With ωB97M-V//ωB97X-D3(BJ), we obtain for the gas-phase dissociation Hdmamp⁺ → CH3C(CH2)(CH3)OH + NMe2⁺ (rearranged) (parent molecule: 1-dimethylamino-2-methyl-2-propanol) (remark: not checked against measurements) a dissociation energy at 0 K of 1.69 eV.

Calculations on the gas-phase dissociation Co(EtCp)F⁺ → Co(EtCp) + F⁺ with ωB97M-V//ωB97X-D3(BJ) (remark: not checked against measurements; a ground state's spin is unsure; spin-contaminated) yield a dissociation energy at 0 K of 14.71 eV.